Computed values

Crystal & Space group & Method & DOS within ~0.4 eV of EF [states/eV per atom] \\
\hline
IrSn2 & Fm-3m, cubic & AM05 & 0.451 \\